4H-SiC in P63mc, Mn on Si's site, in its lowest form at each charge
functional: HSE06
remark: not checked against measurements
ΔV_rel (q = +1, EF = EV): 1.3 Å³
defect relaxation volume in charge state +1 at EF = E_CBM: 1.7 Å³
biaxial strain coefficient of the formation energy ((001) plane, tensile strain positive) in charge state +1, Fermi energy at the valence-band maximum: -70 meV/%
dE_f/dε (uniaxial stress ∥ [100], tensile ε > 0, q = +1, EF = E_VBM): -28 meV/%

diamond cubic elemental silicon, v_Si–v_Si complex, minimum-energy configuration at every charge state
functional: DD-r2SCAN
remark: the spin is unsure
relaxation volume of the defect with charge 0: -26.6 Å³
min. slope of formation energy vs. (001) biaxial tensile strain across orientational variants of the defect, charge 0: 103 meV/%
biaxial strain coefficient of the defect formation energy ((001) plane, tensile positive), highest value over all orientations, charge state 0: 417 meV/%
strain sensitivity of the defect formation energy under [110] uniaxial tensile stress, signed minimum over orientations (q = 0): 8 meV/%
rate of change of the formation energy with uniaxial-stress tensile strain along [110], q = 0, highest value over orientations: 382 meV/%

o-hafnium dioxide in Pca2₁, C_O–Mg_Hf complex, minimum-energy configuration at every charge state
functional: HSE06
remark: an unsure charge correction; not checked against measurements
ΔV_rel (q = +4, EF = EV): 7.0 Å³
defect relaxation volume in charge state +4 at EF = E_CBM: 12.6 Å³